Computed values

Compound, Symmetry, Method, Result
NdAuAl intermetallic, Pnma, r²SCAN, Nd-5d N(E_F) per eV per Nd atom 1.02; Au-5d N(E_F) per eV per Au atom 0.12; Al-3p N(E_F) per eV per Al atom 0.68
Sr2Rh3Sb4 (strontium rhodium antimonide), Fmmm, r²SCAN, Sr-4d N(E_F) per eV per Sr atom 0.18; Rh-4d N(E_F) per eV per Rh atom 0.60; Sb-5s N(E_F) per eV per Sb atom 0.019; Sb-5p N(E_F) per eV per Sb atom 0.34
Tm3Ni6Si2 (thulium nickel silicide), Im-3m, r²SCAN, Tm-5d N(E_F) per eV per Tm atom 0.19; Ni-3d N(E_F) per eV per Ni atom 0.25; Si-3p N(E_F) per eV per Si atom 0.27
PaMn2Si2C, P4/mmm, r²SCAN, Pa-6d N(E_F) per eV per Pa atom 0.27; Pa-5f N(E_F) per eV per Pa atom 1.28; Mn-3d N(E_F) per eV per Mn atom 0.68; Si-3p N(E_F) per eV per Si atom 0.16; C-2p N(E_F) per eV per C atom 0.10
CsCl-type LaCd, -, r²SCAN, La-5d N(E_F) per eV per La atom 1.42; La-4f N(E_F) per eV per La atom 0.13; Cd-4d N(E_F) per eV per Cd atom 0.015
Y3RhCu3 intermetallic, C2/m, r²SCAN, Y-4d N(E_F) per eV per Y atom 0.82; Rh-4d N(E_F) per eV per Rh atom 0.38; Cu-3d N(E_F) per eV per Cu atom 0.086
Ti2CoNiPt2Zn2, P-4m2, r²SCAN, Ti-3d N(E_F) per eV per Ti atom 0.77; Co-3d N(E_F) per eV per Co atom 0.22; Ni-3d N(E_F) per eV per Ni atom 0.77; Pt-5d N(E_F) per eV per Pt atom 0.24; Zn-3d N(E_F) per eV per Zn atom 0.008
Pd4Pt4Sn intermetallic, I4/mmm, r²SCAN, Pd-4d N(E_F) per eV per Pd atom 0.90; Pt-5d N(E_F) per eV per Pt atom 1.15; Sn-5s N(E_F) per eV per Sn atom 0.17; Sn-5p N(E_F) per eV per Sn atom 0.16
TaNi2Te2Se, P21/m, r²SCAN+rVV10, Ni-3d N(E_F) per eV per Ni atom 0.74; Ta-5d N(E_F) per eV per Ta atom 0.37; Te-5s N(E_F) per eV per Te atom 0.006; Te-5p N(E_F) per eV per Te atom 0.29; Se-4p N(E_F) per eV per Se atom 0.42
CeCuIn, P-62m, r²SCAN, Ce-5d N(E_F) per eV per Ce atom 0.75; Ce-4f N(E_F) per eV per Ce atom 0.86; Cu-3d N(E_F) per eV per Cu atom 0.064; In-5s N(E_F) per eV per In atom 0.018; In-5p N(E_F) per eV per In atom 0.35
Y5GaAl2 intermetallic, I4/mcm, r²SCAN, Y-4d N(E_F) per eV per Y atom 0.81; Ga-4s N(E_F) per eV per Ga atom 0.010; Ga-4p N(E_F) per eV per Ga atom 0.20; Al-3p N(E_F) per eV per Al atom 0.36
YRh4Sn3 intermetallic, R-3m, r²SCAN, Y-4d N(E_F) per eV per Y atom 0.39; Rh-4d N(E_F) per eV per Rh atom 0.49; Sn-5s N(E_F) per eV per Sn atom 0.046; Sn-5p N(E_F) per eV per Sn atom 0.19
Pd6PtBi intermetallic, P4/mmm, r²SCAN, Pd-4d N(E_F) per eV per Pd atom 0.89; Pt-5d N(E_F) per eV per Pt atom 1.36; Bi-6s N(E_F) per eV per Bi atom 0.12; Bi-6p N(E_F) per eV per Bi atom 0.25
Sc3TiSn2C2, P3m1, r²SCAN, Sc-3d N(E_F) per eV per Sc atom 0.64; Ti-3d N(E_F) per eV per Ti atom 0.56; Sn-5s N(E_F) per eV per Sn atom 0.023; Sn-5p N(E_F) per eV per Sn atom 0.22; C-2p N(E_F) per eV per C atom 0.028
MnNiSb2 (manganese nickel antimonide), P-3m1, r²SCAN, Mn-3d N(E_F) per eV per Mn atom 0.55; Ni-3d N(E_F) per eV per Ni atom 0.65; Sb-5s N(E_F) per eV per Sb atom 0.060; Sb-5p N(E_F) per eV per Sb atom 0.40
Cs2BaV3F12 (cesium barium vanadium fluoride), C2/m, r²SCAN+U, Ba-5d N(E_F) per eV per Ba atom 0.011; V-3d N(E_F) per eV per V atom 0.98; F-2p N(E_F) per eV per F atom 0.030